First-principles data

PBE+D3(BJ) predicts that the (11-20) facet of wurtzite ClLi (11.8 Å thick layer) has an electron affinity of 1.7 eV.